Simulation summary

As measured, ZnMoO4 (wolframite, P2/c) has a band gap of 3.22 eV. Calculations on zinc molybdenum oxide [#14] with HISS yield a calculated band gap of 6.83 eV.